Computed values

| crystal | symmetry | theory | remark | result |
|---|---|---|---|---|
| Hf2TaTiO8 | C222 | PBEsol+DMFT | - | maximum dynamically screened moment of a d shell in the paramagnetic state 0.937 μB; largest unscreened (instantaneous) d-shell local moment 1.326 μB |
| Sc4Sb3Se | Cmmm | DFT-HSE06 | doubtful: it includes the strain energy of another functional's geometry | formation energy from the elements -1.3 eV/atom |